Simulation summary

rhenium impurity at the CSL Σ5 (310)[001] symmetric tilt boundary in fcc copper (1 solute atom per 0.81 nm²) was studied in r2SCAN meta-GGA (remark: this method missed its lab check), where its E_seg at the most favorable segregation site, relative to a substitutional site in bulk Cu (negative if bound) equals -0.39 eV.